Simulation summary

According to DD-PBE0 on HSE06 geometries, Pd substituting for Al (Pd_Al) in AlN (charge -1, spin 1, about Cs symmetry, nucleus: Pd with 4 N at 2.13 to 2.16 Å, part of the defect and with the most spin) (remark: transition-metal guests' couplings missed their lab check; the orbital term is left out, and may be large) has an A_iso(¹⁰⁵Pd) of 69.5 MHz and a b(¹⁰⁵Pd) [A∥ = a + 2b] of -10.9 MHz.